Simulation summary

[r2SCAN+D3(BJ)] GeNbSi₃Ti in C2, #5, keeping the HfTiGeSi₃ lattice: electronic density of states near the Fermi level (within about 0.2 eV) = 0.261 states/eV per atom